Calculated properties

Compound, Space group, System, Functional, Remark, Ionization potential [eV], measured
W2MoS3Se3, -, isolated sheet, PBE, doubtful, 5.30, -
Cu2WS4, -, isolated sheet, MS2, -, 5.82, -
Ga3P2As (100) surface, I-4m2, 5.8 Å thick film, LDA, -, 5.37, -
PbS, -, "(110) thin film, approximately 8 Å thick, with Zn on the outermost Pb sites", rev-vdW-DF2, -, 5.76, -
MoSSe, P6_3mc, "isolated sheet, 3-layer", LDA, doubtful, 6.05, -
monoclinic ZrO2 (010) surface, -, 5.2 Å thick film, HSE06@PBE, -, 5.09, -
zinc-blende HgS (110) surface, -, 8.3 Å thick film, PBE, -, 5.54, HgS (phase not stated): ionisation energy 5.9 eV (photoelectric threshold)
HfS2, -, "neutral Va(S) defect in a sheet, 36 atoms per supercell", HSE06, -, 4.92, -
YPO4, -, "(100) thin film, approximately 10 Å thick, with Se on the outermost O sites", r2SCAN, -, 4.80, -
beta-TaNO (001) surface, P2_1/c, 7.7 Å thick film, PBE0@PBE, -, 7.97, -
2H-SiC (11-20) surface, P6_3mc, 9.2 Å thick hydrogen-passivated film, r2SCAN+D4, -, 5.26, -
ordered Mg0.5Zn0.5O (11-20) surface, P3m1, 9.8 Å thick film, r2SCAN, -, 5.95, -